hcp Ru(0001) / L10 TiAl(101) junction, lowest layer listed first, 4 and 2 surface cells matched, strain within 2.7%, close-packed rows parallel by r2SCAN + Landauer transport (remark: this method missed its lab check on sharp joins of pure metals; an idealized interface; may not be converged; its magnetic state is unsure) => RA product 1.27 fΩ m², ⟨R⟩ for electrons impinging from the bottom Ru lead 72.2 %, R̄ (incident from the upper TiAl) 45.6 %, Landauer conductance per unit area 0.4637 ×10¹⁵ S/m²
Σ85 (760)[001] symmetric tilt grain boundary in fcc Cu by r2SCAN + Landauer transport (remark: this method missed its lab check; a lower structure may exist; may depend on the cell's size) => RA product 0.0456 fΩ m², mean electron reflection probability 5.07 %, Landauer conductance per unit area 1.113 ×10¹⁵ S/m²
Σ49 (9-14)[11-2] symmetric tilt grain boundary in bcc Ta by PBEsol + SOC + Landauer transport (remark: the same calculation in r2SCAN missed its lab check; may include another fault beside the boundary; may depend on the cell's size) => RA product 1.44 fΩ m², mean electron reflection probability 72.0 %, Landauer conductance per unit area 0.4990 ×10¹⁵ S/m²
the bcc Ta(110) / hcp Ru(0001) junction, the lowest in energy of 3 small samples, listed from the bottom up, matched at 9:11 surface cells, strained by up to 0.1%, each crystal's close-packed rows turned from the last one's by 5°, with about 50% of the atoms exchanged at random between the two interfacial planes by PBEsol + Landauer transport (remark: the same calculation in r2SCAN missed its lab check on sharp joins of pure metals; the mixing is imposed, and needn't be stable) => RA product 0.946 fΩ m², ⟨R⟩ for electrons impinging from the bottom Ta lead 62.8 %, average reflection probability R for electrons incident from the upper Ru side 61.1 %, Landauer conductance per unit area 0.6545 ×10¹⁵ S/m²
7 atomic layers of N-terminated rocksalt TiN(111) between CsCl-type RuAl(110) leads, lowest layer named first, shared in-plane supercell holding 6:10:6 surface cells, peak strain 1.6%, angle between close-packed rows across the lower interface 19°, across the upper 19° by r2SCAN + Landauer transport (remark: this method missed its lab check on sharp joins of pure metals; an idealized interface; it has moments that may be an artifact) => RA product 2.56 fΩ m², mean electron reflection probability 77.7 %, Landauer conductance per unit area 0.3041 ×10¹⁵ S/m²
Σ33 (441)[1-10] symmetric tilt grain boundary in fcc Au by PBEsol + Landauer transport (remark: the same calculation in r2SCAN missed its lab check) => RA product 0.194 fΩ m², mean electron reflection probability 14.7 %, Landauer conductance per unit area 0.7602 ×10¹⁵ S/m²
Al-rich antiphase boundary on (1 1 1) with displacement vector 1/2[1 0 0] in fluorite PtAl2 by r2SCAN + Landauer transport (remark: this method missed its lab check on pure metals' clean boundaries) => RA product 0.592 fΩ m², mean electron reflection probability 35.5 %, Landauer conductance per unit area 0.5990 ×10¹⁵ S/m²
the hcp Ru(0001) / about 10 Å of melt-quenched Ta2N / hcp Ru(0001) junction, mean of 3 small samples, listed from the bottom up, close-packed rows parallel by r2SCAN + Landauer transport (remark: this method missed its lab check on sharp joins of pure metals; a learned potential made the glass; the film is partly ordered) => RA product 2.98 fΩ m²
the Σ17 (334)[1-10] symmetric tilt grain boundary in bcc W by LAK + Landauer transport (remark: the same calculation in r2SCAN missed its lab check) => RA product 1.70 fΩ m², mean electron reflection probability 55.4 %, Landauer conductance per unit area 0.3269 ×10¹⁵ S/m²
the asymmetric 48.2° grain boundary (5 -7 1)/(-1 -1 1) (Σ15) in fluorite NiSi2 by r2SCAN + Landauer transport (remark: this method missed its lab check on pure metals' clean boundaries; a form of nearly equal energy has another resistance) => RA product 3.97 fΩ m², mean reflection coefficient for electrons arriving from the (5 -7 1) grain 68.0 %, mean reflection coefficient for electrons arriving from the (-1 -1 1) grain 69.7 %, Landauer conductance per unit area 0.1733 ×10¹⁵ S/m²
(433) TB in C11b MoSi₂ by PBEsol + Landauer transport (remark: the same calculation in r2SCAN missed its lab check on pure metals' clean boundaries; sensitive to the cell, as the crystal has few channels) => RA product 15.0 fΩ m², mean electron reflection probability 66.3 %, Landauer conductance per unit area 0.04413 ×10¹⁵ S/m²
bcc Mo(110) / 7.1 C atoms per nm² / bcc W(110) junction, ordered bottom → top, strained ≤0.3%, close-packed directions in parallel by LAK + Landauer transport (remark: the same calculation in r2SCAN missed its lab check on sharp joins of pure metals; an idealized interface; a lower structure may exist) => RA product 1.16 fΩ m², ⟨R⟩ for electrons impinging from the bottom Mo lead 61.3 %, average reflection probability R for electrons incident from the upper W side 38.5 %, Landauer conductance per unit area 0.4307 ×10¹⁵ S/m²
Σ53 (720)[001] symmetric tilt grain boundary in fcc Al by LAK + Landauer transport (remark: the same calculation in r2SCAN missed its lab check) => RA product 0.332 fΩ m², mean electron reflection probability 31.9 %, Landauer conductance per unit area 0.9623 ×10¹⁵ S/m²
Al-terminated θ-CuAl2(110) / CsCl-type RhAl(110) junction, stack given from the bottom upwards, 5:8 matched surface cells, coherency strain up to 0.4%, azimuthal misorientation 22° between successive crystals' close-packed rows by LAK + Landauer transport (remark: the same calculation in r2SCAN missed its lab check on sharp joins of pure metals; an idealized interface) => RA product 2.95 fΩ m², average electron backscattering probability at the interface for incidence from the lower CuAl₂ 76.3 %, R̄ (incident from the upper RhAl) 46.7 %, Landauer conductance per unit area 0.2084 ×10¹⁵ S/m²
7 atomic layers of Ta-terminated rocksalt TaN(111) between Os₂Al₃-type Ru₂Al₃(110) leads, lowest layer named first, shared in-plane supercell holding 4:15:4 surface cells, peak strain 3.2%, angle between close-packed rows across the lower interface 11°, across the upper 11° by r2SCAN + Landauer transport (remark: this method missed its lab check on sharp joins of pure metals; an idealized interface) => RA product 4.65 fΩ m², mean electron reflection probability 70.5 %, Landauer conductance per unit area 0.1517 ×10¹⁵ S/m²
bcc Mo(001) / fcc Ir(001) junction, stack given from the bottom upwards, 10:13 matched surface cells, coherency strain up to 0.8%, azimuthal misorientation 15° between successive crystals' close-packed rows by PBEsol + SOC + Landauer transport (remark: the same calculation in r2SCAN missed its lab check; an idealized interface) => RA product 1.35 fΩ m², ⟨R⟩ for electrons impinging from the bottom Mo lead 60.5 %, average reflection probability R for electrons incident from the upper Ir side 73.7 %, Landauer conductance per unit area 0.4976 ×10¹⁵ S/m²
the fcc Ir(111) / 4 atomic planes of CsCl-type RuAl(110) / fcc Ir(111) junction, listed from the bottom up, matched at 15:8:15 surface cells, strained by up to 2.2%, close-packed rows parallel, the two leads twinned by PBEsol + Landauer transport (remark: the same calculation in r2SCAN missed its lab check on sharp joins of pure metals; an idealized interface) => RA product 1.92 fΩ m², mean electron reflection probability 78.4 %, Landauer conductance per unit area 0.4076 ×10¹⁵ S/m²
(-7 -1 -4)/(-1 -2 3) asymmetric boundary (misorientation angle 69°) in CuAl₂ (θ) by PBEsol + Landauer transport (remark: the same calculation in r2SCAN missed its lab check on pure metals' clean boundaries; a lower structure may exist) => RA product 0.779 fΩ m², mean reflection coefficient for electrons arriving from the (-7 -1 -4) grain 42.7 %, mean reflection coefficient for electrons arriving from the (-1 -2 3) grain 45.1 %, Landauer conductance per unit area 0.5642 ×10¹⁵ S/m²
the (132) twin boundary in C54 TiSi2, with a the shortest axis and c the longest by LAK + Landauer transport (remark: the same calculation in r2SCAN missed its lab check on pure metals' clean boundaries) => RA product 2.14 fΩ m², mean electron reflection probability 57.5 %, Landauer conductance per unit area 0.2684 ×10¹⁵ S/m²
Σ5 (210)[001] symmetric tilt grain boundary in C11b WSi2 by PBEsol + SOC + Landauer transport (remark: the same calculation in r2SCAN missed its lab check on pure metals' clean boundaries; sensitive to the cell, as the crystal has few channels) => RA product 9.16 fΩ m², mean electron reflection probability 54.9 %, Landauer conductance per unit area 0.05996 ×10¹⁵ S/m²
Ru_Al at the 35.4° Σ27 (1 -4 1)/(-11 -4 5) asymmetric GB in RuAl (CsCl structure), lowest-energy configuration found, 1.77 antisites/nm² by r2SCAN + Landauer transport (remark: this method missed its lab check on pure metals' clean boundaries; without spin, though a magnetic state lies lower) => RA product 1.87 fΩ m², mean reflection coefficient for electrons arriving from the (1 -4 1) grain 70.8 %, mean reflection coefficient for electrons arriving from the (-11 -4 5) grain 71.9 %, Landauer conductance per unit area 0.3815 ×10¹⁵ S/m²
asymmetric 27.8° grain boundary (2 -8 7)/(-10 4 1) (Σ13) in fcc Rh by LAK + Landauer transport (remark: the same calculation in r2SCAN missed its lab check) => RA product 0.361 fΩ m², mean reflection coefficient for electrons arriving from the (2 -8 7) grain 45.2 %, mean reflection coefficient for electrons arriving from the (-10 4 1) grain 46.5 %, Landauer conductance per unit area 1.269 ×10¹⁵ S/m²
bcc Mo(110) / I4/mmm Al4Ca(100) junction, stack given from the bottom upwards, 21:3 matched surface cells, coherency strain up to 0.8%, azimuthal misorientation 9° between successive crystals' close-packed rows by PBEsol + Landauer transport (remark: the same calculation in r2SCAN missed its lab check on sharp joins of pure metals; an idealized interface) => RA product 2.52 fΩ m², ⟨R⟩ for electrons impinging from the bottom Mo lead 79.1 %, R̄ (incident from the upper Al₄Ca) 47.8 %, Landauer conductance per unit area 0.2515 ×10¹⁵ S/m²
Al substituting for Sc at the asymmetric 35.4° grain boundary (1 -4 1)/(-11 -4 5) (Σ27) in L12 Al3Sc, lowest arrangement found, 3.76 antisite atoms per nm² by r2SCAN + Landauer transport (remark: this method missed its lab check on pure metals' clean boundaries) => RA product 1.74 fΩ m², mean reflection coefficient for electrons arriving from the (1 -4 1) grain 50.4 %, mean reflection coefficient for electrons arriving from the (-11 -4 5) grain 49.3 %, Landauer conductance per unit area 0.2861 ×10¹⁵ S/m²